According to HSE06, C_O in monoclinic HfO2 has a metastable transition level ε(+4/+5) measured from the VBM of 1.36 eV, a metastable transition level ε(+4/+5) measured down from the CBM of 4.32 eV, a metastable transition level ε(+2/+3) measured from the VBM of 2.95 eV, a metastable transition level ε(+2/+3) measured down from the CBM of 2.74 eV, a metastable transition level ε(+1/+2) measured from the VBM of 2.79 eV and a metastable transition level ε(+1/+2) measured down from the CBM of 2.90 eV.